1. gas-phase reaction Rh(Me-amd)(CO)2 + CH3CH2I → Rh(Me-amd)(C2H5)I(CO)2, Me-amd: N,N'-dimethylacetamidinate: r2SCAN-D4//ωB97X-D3(BJ) (remark: the same calculation in ωB97M-V missed its lab check on activation energies; backside and radical paths weren't searched) H(TS) − H(separated reactants) at 298 K on the singlet (S = 0) surface 132.6 kJ/mol
2. gas-phase ligand-exchange reaction SiHCl3 + BBr3 → SiBrCl3 + BHBr2: CCSD(T)//ωB97X-D3(BJ) (remark: not checked against measurements; its basis overbinds saddles with such heavy atoms, so the barrier is probably too low) H(TS) − H(separated reactants) at 298 K on the singlet (S = 0) surface 109.6 kJ/mol
3. Ga(CH3CH)(C2H5)2 + HBr abstraction channel of the gas-phase Br + Ga(C2H5)3 reaction: PBE0-D3(BJ)//ωB97X-D3(BJ) (remark: the same calculation in ωB97M-V missed its lab check on activation energies; the saddle lies below the separated products; a lower saddle may exist) activation enthalpy at 298 K relative to the separated reactants on the doublet surface 5.4 kJ/mol
4. insertion reaction Nb(CH3)3Cl2 + SiF2 → Nb(SiF2CH3)(CH3)2Cl2 in the gas phase: r2SCAN-D4//ωB97X-D3(BJ) (remark: the same calculation in ωB97M-V missed its lab check on activation energies) H(TS) − H(separated reactants) at 298 K on the singlet (S = 0) surface -6.7 kJ/mol
5. gas-phase ligand-exchange reaction GaF3 + SiCl4 → GaClF2 + SiCl3F: r2SCAN-D4//ωB97X-D3(BJ) (remark: not checked against measurements) H(TS) − H(separated reactants) at 298 K on the singlet (S = 0) surface -17.6 kJ/mol
6. gas-phase protolysis MgCp2 + CH3OH → Mg(CH3O)Cp + CpH: PBE0-D3(BJ)//ωB97X-D3(BJ) (remark: the same calculation in ωB97M-V missed its lab check on activation energies; the saddle lies below the separated products) H(TS) − H(separated reactants) at 298 K on the singlet (S = 0) surface 10.9 kJ/mol
7. gas-phase ligand-exchange reaction TaH(CH3)3Cl + SiH4 → TaH2(CH3)3 + SiH3Cl: CCSD(T)//ωB97X-D3(BJ) (remark: not checked against measurements; the saddle lies below the separated products; its basis overbinds saddles with such heavy atoms, so the barrier is probably too low) H(TS) − H(separated reactants) at 298 K on the singlet (S = 0) surface 87.2 kJ/mol
8. homogeneous gas-phase protolytic reaction between HfI4 and HBr producing HfBrI3 and HI: PW6B95-D3(BJ)//ωB97X-D3(BJ) (remark: the same calculation in ωB97M-V missed its lab check on activation energies) H(TS) − H(separated reactants) at 298 K on the singlet (S = 0) surface 16.9 kJ/mol
9. gas-phase protonolysis Ti(CH3CH(CH3)O)4 + HCOOH → Ti(CH3CH(CH3)O)3(HCOO) + CH3CH(CH3)OH: PW6B95-D3(BJ)//ωB97X-D3(BJ) (remark: the same calculation in ωB97M-V missed its lab check on activation energies; the saddle lies below the separated products) H(TS) − H(separated reactants) at 298 K on the singlet (S = 0) surface -61.5 kJ/mol
10. homogeneous gas-phase protolytic reaction between TaBr2Cl3 and HCl producing TaBrCl4 and HBr: PBE0-D3(BJ)//ωB97X-D3(BJ) (remark: the same calculation in ωB97M-V missed its lab check on activation energies) H(TS) − H(separated reactants) at 298 K on the singlet (S = 0) surface 4.7 kJ/mol
11. gas-phase protolysis Ir(EtCp)(CO)2 + HCl → IrCl(CO)2 + EtCpH, EtCpH: 1-ethylcyclopentadiene: ωB97M-V//ωB97X-D3(BJ) (remark: this method missed its lab check on activation energies; a lower saddle may exist) H(TS) − H(separated reactants) at 298 K on the singlet (S = 0) surface 122.5 kJ/mol
12. gas-phase ligand exchange Sb(N(CH3)2)3 + Zn(C2H5)2 → Sb(N(CH3)2)2(C2H5) + Zn(N(CH3)2)(C2H5): PW6B95-D3(BJ)//ωB97X-D3(BJ) (remark: not checked against measurements) H(TS) − H(separated reactants) at 298 K on the singlet (S = 0) surface 35.6 kJ/mol
13. homogeneous gas-phase protolytic reaction between SiHF(CH3)2 and HF producing SiHF2CH3 and CH4: r2SCAN-D4//ωB97X-D3(BJ) (remark: the same calculation in ωB97M-V missed its lab check on activation energies) H(TS) − H(separated reactants) at 298 K on the singlet (S = 0) surface 102.8 kJ/mol
14. gas-phase ligand-exchange reaction AlH2(CH3) + SiH4 → AlH3 + SiH3CH3: ωB97M-V//ωB97X-D3(BJ) (remark: not checked against measurements) H(TS) − H(separated reactants) at 298 K on the singlet (S = 0) surface 91.1 kJ/mol
15. the gas-phase ligand exchange Mo(CH2CHCH2)Cp(CO)2 + SiH(CH3)3 → MoHCp(CO)2 + Si(CH2CHCH2)(CH3)3: PW6B95-D3(BJ)//ωB97X-D3(BJ) (remark: not checked against measurements) H(TS) − H(separated reactants) at 298 K on the singlet (S = 0) surface 165.6 kJ/mol
16. gas-phase abstraction W((CH3)3CN)2(N(CH3)2)2 + H → W(CH3C(CH2)(CH3)N)((CH3)3CN)(N(CH3)2)2 + H2: r2SCAN-D4//ωB97X-D3(BJ) (remark: the same calculation in ωB97M-V missed its lab check on activation energies) activation enthalpy at 298 K relative to the separated reactants on the doublet surface 9.0 kJ/mol
17. homogeneous gas-phase protolytic reaction between GeH(OH)3 and H2O producing Ge(OH)4 and H2: ωB97M-V//ωB97X-D3(BJ) (remark: this method missed its lab check on activation energies) H(TS) − H(separated reactants) at 298 K on the singlet (S = 0) surface 147.6 kJ/mol
18. the gas-phase abstraction SiH2I2 + Br → SiHI2 + HBr: PW6B95-D3(BJ)//ωB97X-D3(BJ) (remark: the same calculation in ωB97M-V missed its lab check on activation energies; the saddle lies below the separated products) activation enthalpy at 298 K relative to the separated reactants on the doublet surface -24.0 kJ/mol
19. gas-phase ligand-exchange reaction TaHF4 + SiH4 → TaH2F3 + SiH3F: PBE0-D3(BJ)//ωB97X-D3(BJ) (remark: not checked against measurements) H(TS) − H(separated reactants) at 298 K on the singlet (S = 0) surface 77.6 kJ/mol
20. Ir(CO)4 + OH abstraction channel of the gas-phase O + IrH(CO)4 reaction: CCSD(T)//ωB97X-D3(BJ) (remark: the same calculation in ωB97M-V missed its lab check on activation energies; strong spin-orbit coupling is left out; its basis overbinds saddles with such heavy atoms, so the barrier is probably too low) Δ‡H at 298 K (triplet PES, referenced to separated reactants) 3.0 kJ/mol
21. the gas-phase abstraction Ni(tmeda)Cl2 + Cl → Ni(CH3N(CH3)CH2CHN(CH3)CH3)Cl2 + HCl, tmeda: tetramethylethylenediamine: PW6B95-D3(BJ)//ωB97X-D3(BJ) (remark: the same calculation in ωB97M-V missed its lab check on activation energies; spin-contaminated; part of the path wasn't followed, so the barrier may be higher) activation enthalpy at 298 K relative to the separated reactants on the doublet surface -48.3 kJ/mol
22. homogeneous gas-phase protolytic reaction between Nb(CH3O)Cl4 and CH3OH producing Nb(CH3O)2Cl3 and HCl: PW6B95-D3(BJ)//ωB97X-D3(BJ) (remark: the same calculation in ωB97M-V missed its lab check on activation energies) H(TS) − H(separated reactants) at 298 K on the singlet (S = 0) surface -4.8 kJ/mol
23. homogeneous gas-phase protolytic reaction between In(CH3)3 and PH3 producing In(CH3)2(PH2) and CH4: PBE0-D3(BJ)//ωB97X-D3(BJ) (remark: the same calculation in ωB97M-V missed its lab check on activation energies) H(TS) − H(separated reactants) at 298 K on the singlet (S = 0) surface 91.2 kJ/mol
24. the gas-phase abstraction Ni(EtCp)2 + CH3 → Ni(cyclo[C(CHCH3)CHCHCHCH])(EtCp) + CH4: ωB97M-V//ωB97X-D3(BJ) (remark: this method missed its lab check on activation energies; spin-contaminated; part of the path wasn't followed, so the barrier may be higher) activation enthalpy at 298 K relative to the separated reactants on the doublet surface 29.2 kJ/mol
25. the gas-phase ligand exchange BCl3 + Si(CH3)3(N(CH3)2) → BCl2N(CH3)2 + SiCl(CH3)3: PBE0-D3(BJ)//ωB97X-D3(BJ) (remark: not checked against measurements) H(TS) − H(separated reactants) at 298 K on the singlet (S = 0) surface -4.4 kJ/mol
26. gas-phase ligand-exchange reaction In(CH3)3 + GeH4 → InH(CH3)2 + GeH3CH3: CCSD(T)//ωB97X-D3(BJ) (remark: not checked against measurements; its basis overbinds saddles with such heavy atoms, so the barrier is probably too low) H(TS) − H(separated reactants) at 298 K on the singlet (S = 0) surface 135.7 kJ/mol
27. gas-phase ligand-exchange reaction SiH3OCH3 + BH3 → SiH4 + BH2OCH3: PBE0-D3(BJ)//ωB97X-D3(BJ) (remark: not checked against measurements) H(TS) − H(separated reactants) at 298 K on the singlet (S = 0) surface -24.0 kJ/mol
28. the gas-phase protolysis ReCl5 + (CH3)2NNH2 → Re(CH3N(CH3)NH)Cl4 + HCl: PW6B95-D3(BJ)//ωB97X-D3(BJ) (remark: the same calculation in ωB97M-V missed its lab check on activation energies; strong spin-orbit coupling is left out) Δ‡H at 298 K (triplet PES, referenced to separated reactants) -61.2 kJ/mol
29. the gas-phase ligand exchange NbH3Cp2 + Zn(C2H5)2 → NbH2(C2H5)Cp2 + ZnH(C2H5): ωB97M-V//ωB97X-D3(BJ) (remark: not checked against measurements) H(TS) − H(separated reactants) at 298 K on the singlet (S = 0) surface 136.4 kJ/mol
30. the gas-phase protolysis In(CH3)3 + (CH3)2NNH2 → In(CH3N(CH3)NH)(CH3)2 + CH4: PW6B95-D3(BJ)//ωB97X-D3(BJ) (remark: the same calculation in ωB97M-V missed its lab check on activation energies) H(TS) − H(separated reactants) at 298 K on the singlet (S = 0) surface 62.9 kJ/mol
31. gas-phase ligand-exchange reaction GeH4 + AlI3 → GeH3I + AlHI2: CCSD(T)//ωB97X-D3(BJ) (remark: not checked against measurements; its basis overbinds saddles with such heavy atoms, so the barrier is probably too low) H(TS) − H(separated reactants) at 298 K on the singlet (S = 0) surface 89.6 kJ/mol
32. gas-phase protolysis Ti(CH3)2Cp2 + HCOOH → Ti(HCOO)(CH3)2Cp + CpH: PBE0-D3(BJ)//ωB97X-D3(BJ) (remark: the same calculation in ωB97M-V missed its lab check on activation energies; part of the path wasn't followed, so the barrier may be higher) H(TS) − H(separated reactants) at 298 K on the singlet (S = 0) surface 83.2 kJ/mol